Relaxed structures from a DFT study of the etch step *NbCl3 + *Cl → NbCl4(g) (the Nb is an adatom, and takes Cl from the terrace) on Nb(110) with 4.9 Cl per nm² on its terrace

They can include metastable forms and reference structures, such as a clean host or a free molecule. Learned potentials proposed many of the starting structures, and made any amorphous part.

A slab (Cl5Nb64), relaxed in r2SCAN+rVV10 with the first 32 atoms held:
69
Lattice="11.4108 0 0 -3.8036 10.7582 0 0 0 22.5" pbc="T T F"
Nb 0.951 1.345 6
Nb 3.804 1.345 6
Nb 6.656 1.345 6
Nb 9.509 1.345 6
Nb 0 4.034 6
Nb 2.853 4.034 6
Nb 5.705 4.034 6
Nb 8.558 4.034 6
Nb -0.951 6.724 6
Nb 1.902 6.724 6
Nb 4.755 6.724 6
Nb 7.607 6.724 6
Nb -1.902 9.413 6
Nb 0.951 9.413 6
Nb 3.804 9.413 6
Nb 6.656 9.413 6
Nb 0 0 8.329
Nb 2.853 0 8.329
Nb 5.705 0 8.329
Nb 8.558 0 8.329
Nb -0.951 2.69 8.329
Nb 1.902 2.69 8.329
Nb 4.755 2.69 8.329
Nb 7.607 2.69 8.329
Nb -1.902 5.379 8.329
Nb 0.951 5.379 8.329
Nb 3.804 5.379 8.329
Nb 6.656 5.379 8.329
Nb -2.853 8.069 8.329
Nb 0 8.069 8.329
Nb 2.853 8.069 8.329
Nb 5.705 8.069 8.329
Nb 6.67 1.359 10.625
Nb 5.703 4.033 10.629
Nb 1.92 6.744 10.617
Nb 4.759 6.718 10.629
Nb 7.59 6.735 10.649
Nb 3.789 9.39 10.602
Nb 3.811 1.323 10.674
Nb 9.498 1.335 10.652
Nb 2.851 4.026 10.653
Nb 8.549 4.034 10.658
Nb 0.007 4.055 10.665
Nb -0.966 6.711 10.687
Nb -1.893 9.409 10.712
Nb 0.97 9.4 10.664
Nb 6.643 9.43 10.651
Nb 0.941 1.352 10.761
Nb 4.783 2.672 12.849
Nb 5.76 0.016 12.929
Nb 7.572 2.729 12.922
Nb 10.382 2.752 12.937
Nb 3.824 5.339 12.873
Nb 1.06 5.433 12.874
Nb 6.623 5.383 12.857
Nb 2.918 8.016 12.938
Nb 5.682 8.091 12.875
Nb 8.454 8.086 12.909
Nb -0.871 10.725 12.92
Nb 4.68 10.696 12.887
Nb 1.918 2.7 13.032
Nb 9.438 5.371 13.014
Nb 0.017 8.002 13.031
Nb 7.555 10.746 13.029
Cl 9.435 1.279 14.781
Cl 0.169 4.055 14.775
Cl 1.417 9.169 14.82
Cl 1.557 0.847 14.856
Cl -1.562 7.164 14.863
